Computed values

We ran r2SCAN+D4 on GaAlP2 in R3m and found that its cell volume per atom is 20.2 Å³/atom.